We ran r2SCAN+rVV10 on a surface F atom (bonded to 2 Hf; 2.6 Å below the adsorbate-free surface's top heavy atom; one of 3 alike) beside intact adsorbed Sn(NMe2)4 on fluorinated monoclinic HfO2(-111) surface (18.3 F/nm²) (θ = 0.76 nm⁻²) (remark: the surface is metastable, as it has a lower form; a bond of the surface opens) and found that its smallest bonded F–Hf distance is 2.09 Å and its maximum bond distance r_max(F–Hf) is 2.16 Å.